Calculated properties

| crystal | case | theory | remark | defect transition level (0/-1) above E_V of In0.5Ga0.5As [eV] |
|---|---|---|---|---|
| H added to a regular As-As bond near the interface of Al2O3 on the As-terminated (001) face of In0.5Ga0.5As | within In0.5Ga0.5As at 1.2 Å from interface 2, formed by Al2O3 and the lower In0.5Ga0.5As(001) surface terminated by arsenic | r2SCAN meta-GGA | one site in one model; a metastable level in HSE06; includes a wider rearrangement of the stack; the same calculation in HSE06 missed its lab check | 0.09 |